Simulation summary

* amorphous SiO2 with 4.1 OH per nm², C atom (in C2H4; bonded to 2 H and C, and to Si of the surface) of reacted C2H4 (inserted into a surface Si-O bond), coverage 0.69 per nm²: HSE06 ΔSCF on r2SCAN+rVV10 geometries (remark: not checked against measurements; one small patch, and a learned potential made the glass; the surface is metastable, as it has a lower form; other products may be lower) C 1s binding energy minus that of C bonded to 2 H and C in gaseous C₂H₄ -0.37 eV
* zinc blende GaP (F-43m), Ge substitutional on Ga: DD-RSH-CAM (remark: a lower state may be missing; a charge may not be stable; this method missed its lab check on levels) full width at half maximum of the emission band at room temperature for hole capture at charge 0 0.30 eV
* Mo (Im-3m), adsorbed atomic F on the (110) surface, unreconstructed, with the step along [1-11], on the vicinal (5 4 -1) surface with terraces 11.5 Å wide, one F per 8.1 Å of step, with F at the step, bonded to 2 Mo of the step's edge: r2SCAN+rVV10 on rescaled PBEsol geometries (remark: not checked against measurements) energy relative to the most stable terrace site -0.66 eV
* a bilayer of α-In2Se3 (fourfold side down) on α-In2Se3 (fourfold side up) sliding from AcBbA BcCaB to AcBbA CaAbC stacking, under a vertical pressure of 2 GPa, sites lettered from the bottom, anions in capitals: r2SCAN+rVV10 (remark: not checked against measurements; a layer's own planes slip at some shifts, so it may keep its form only by symmetry) lattice constant a (taken from the isolated layer and kept fixed) 4.028 Å, change in the electrostatic potential step (top vacuum minus bottom vacuum) 8.4 mV, switchable 2D polarization (half the absolute change in out-of-plane dipole moment per unit area) 0.037 pC/m
* tetragonal GeO₂, Na at an interstitial site, in the lowest-energy configuration along its migration path: r2SCAN (remark: not checked against measurements) lowest principal value of the force dipole tensor at defect charge q = +1, Fermi level at the top of the valence band (positive when it dilates the crystal) 7.2 eV, elastic dipole tensor, middle principal component, q = +1, EF at VBM, positive if the defect expands the lattice 17.5 eV, largest elastic dipole eigenvalue at charge +1, Fermi energy at the valence-band maximum (positive if the lattice expands) 26.9 eV
* single Ru adatom on the Pd(100) surface: transition-state theory on r2SCAN+rVV10 with PBEsol's prefactor (remark: this method missed its lab check on barriers; the slab's magnetism may be an artefact; the prefactor is assumed, and may be tenfold off) adatom-surface atom exchange rate per path at 25 °C 1.2 s⁻¹, adatom-surface atom exchange rate per path at 100 °C 390 s⁻¹, adatom-surface atom exchange rate per path at 250 °C 270000 s⁻¹, adatom-surface atom exchange rate per path at 400 °C 1e+07 s⁻¹
* HN(CH3)2 adsorbed on Ni/Si-terminated NiSi(111): detailed balance with unit sticking on optB88-vdW//rev-vdW-DF2 (remark: the same calculation in rev-vdW-DF2 missed its lab check on binding energies) common logarithm of the desorption rate coefficient k_des in s⁻¹ at 200 °C 1.7, common logarithm of the desorption rate coefficient k_des in s⁻¹ at 300 °C 4.4, common logarithm of the desorption rate coefficient k_des in s⁻¹ at 400 °C 6.2
* HCl adsorbed on the Al-terminated RuAl(100) surface: detailed balance with unit sticking on r2SCAN+rVV10//rev-vdW-DF2 (remark: the same calculation in rev-vdW-DF2 missed its lab check on binding energies) common logarithm of the desorption rate coefficient k_des in s⁻¹ at 200 °C 11.2, common logarithm of the desorption rate coefficient k_des in s⁻¹ at 300 °C 11.6, common logarithm of the desorption rate coefficient k_des in s⁻¹ at 400 °C 12.0